DFT results

We ran PBEsol with a finer k-mesh on r2SCAN+rVV10 geometries on a shorted capacitor of tetragonal (P42/nmc) ZrO2 (100) between O-ended IrO2(100) electrodes (8 cation planes thick, clamped to the polar phase's lattice, pseudocubic indices, fourfold axis in the plane along the polar phase's long axis, rutile IrO2 strained to fit the film, single domain) (remark: not checked against measurements; an electrode reconstructed in the reference capacitor; an interface reacted in the reference capacitor; the film didn't stay polar in the reference capacitor) and found that its energy relative to the same capacitor with a film that started polar is -1 meV per formula unit.
We ran RPBE on r2SCAN+rVV10 geometries on a shorted capacitor of tetragonal (P42/nmc) ZrO2 (100) between O-ended RuO2(100) electrodes (8 cation planes thick, clamped to the polar phase's lattice, pseudocubic indices, fourfold axis in the plane along the polar phase's long axis, rutile RuO2 strained to fit the film, single domain) (remark: not checked against measurements; an electrode reconstructed; an interface reacted; an electrode reconstructed in the reference capacitor; the film didn't stay polar in the reference capacitor) and found that its energy relative to the same capacitor with a film that started polar is -8 meV per formula unit.